- Pt(111) (clean surface), tricarbonyl(trimethylenemethane)ruthenium adsorbed on a full inhibitor layer of butanethiol (bound by BuSH → C4H9S* + ½ H2; 5.4 per nm²), less one molecule per cell,, 1.67 nm² cell: r2SCAN+rVV10 minimum molecule–inhibitor H–H distance 2.27 angstrom, Ru height of the precursor above the pristine layer's top heavy atom 1.2 angstrom, Bader charge of the adsorbate -0.01 e
- W(110) (clean surface), methoxo(methyl)bis(methylcyclopentadienyl)hafnium adsorbed on a full inhibitor layer of pyridine (bound by pyridine → C5H4N* + ½ H2; 4.7 per nm²), less one molecule per cell,, 1.48 nm² cell: r2SCAN+rVV10 (remark: the reference layer relaxed to a lower form) minimum molecule–inhibitor H–H distance 2.15 angstrom, Hf height of the precursor above the pristine layer's top heavy atom 2.4 angstrom, Bader charge of the adsorbate -0.01 e
- Ru(0001) (clean surface), bis(ethylcyclopentadienyl)ruthenium adsorbed on a full inhibitor layer of 2,2,6,6-tetramethyl-3,5-heptanedione (enol) (bound by Hthd → C11H19O2* + ½ H2; 1.9 per nm²), 1.57 nm² cell: r2SCAN+rVV10 minimum molecule–inhibitor H–H distance 2.22 angstrom, Ru height of the precursor above the pristine layer's top heavy atom 3.1 angstrom, Bader charge of the adsorbate 0.00 e
- methylated amorphous SiO2 (a model of SiOCH), with 2.8 Si-CH3 and 1.4 OH per nm², (1-ethyl-1,4-cyclohexadiene)(ethylbenzene)ruthenium adsorbed on a full inhibitor layer of bis(dimethylamino)dimethylsilane (bound by SiMe2(NMe2)2 + H* → SiC4H12N* + C2H7N; 0.7 per nm²), 1.45 nm² cell: r2SCAN+rVV10 (remark: one patch of a glass that a learned potential made; the slab may have a lower form) minimum molecule–inhibitor H–H distance 2.22 angstrom, Ru height of the precursor above the pristine layer's top heavy atom 0.5 angstrom, Bader charge of the adsorbate 0.02 e
- Cu(111) (clean surface), tetrakis(ethylmethylamido)hafnium adsorbed on a full inhibitor layer of butylphosphonic acid (bound by BuPO3H2 → PC4H10O3* + ½ H2; 5.4 per nm²), less one molecule per cell,, 1.48 nm² cell: r2SCAN+rVV10 (remark: the reference layer relaxed to a lower form) minimum molecule–inhibitor H–H distance 2.27 angstrom, Hf height of the precursor above the pristine layer's top heavy atom 4.0 angstrom, Bader charge of the adsorbate 0.01 e
- Mo(110) (clean surface), bis(tert-butylimido)bis(dimethylamido)molybdenum adsorbed on a full inhibitor layer of acetylacetone (enol) (bound by Hacac → C5H7O2* + ½ H2; 3.3 per nm²), 1.54 nm² cell: r2SCAN+rVV10 minimum molecule–inhibitor H–H distance 2.24 angstrom, Mo height of the precursor above the pristine layer's top heavy atom 3.9 angstrom, Bader charge of the adsorbate 0.00 e
- amorphous Al2O3 with 7.2 OH per nm², tetrakis(dimethylamido)molybdenum adsorbed on a full inhibitor layer of acetylacetone (enol) (bound by Hacac + OH* → C5H7O2* + H2O; 3.6 per nm²), 1.11 nm² cell: r2SCAN+rVV10 (remark: one patch of a glass that a learned potential made; the slab has a lower form) minimum molecule–inhibitor H–H distance 2.20 angstrom, Mo height of the precursor above the pristine layer's top heavy atom 3.1 angstrom, Bader charge of the adsorbate 0.00 e
- clean TiN(100), (2,4-dimethylpentadienyl)(ethylcyclopentadienyl)ruthenium adsorbed on a full inhibitor layer of butanal (bound by butanal → C4H7O* + ½ H2; 5.6 per nm²), 1.78 nm² cell: r2SCAN+rVV10 minimum molecule–inhibitor H–H distance 2.16 angstrom, Ru height of the precursor above the pristine layer's top heavy atom 1.8 angstrom, Bader charge of the adsorbate 0.00 e
- amorphous Si3N4, surface groups: 4.3 NH2/nm² + 4.3 NH/nm², bis(ethylcyclopentadienyl)ruthenium adsorbed on a full inhibitor layer of benzoic acid (bound by PhCOOH + NH2* → C7H5O2* + NH3; 4.3 per nm²), less one molecule per cell,, 1.16 nm² cell: r2SCAN+rVV10 (remark: one patch of a glass that a learned potential made; the slab has a lower form) minimum molecule–inhibitor H–H distance 2.08 angstrom, Ru height of the precursor above the pristine layer's top heavy atom 0.9 angstrom, Bader charge of the adsorbate 0.02 e
- Co(0001) (clean surface), bis(ethylcyclopentadienyl)ruthenium adsorbed on a full inhibitor layer of acetic acid (bound by AcOH → C2H3O2* + ½ H2; 6.8 per nm²), 1.47 nm² cell: r2SCAN+rVV10 minimum molecule–inhibitor H–H distance 2.28 angstrom, Ru height of the precursor above the pristine layer's top heavy atom 4.6 angstrom, Bader charge of the adsorbate 0.00 e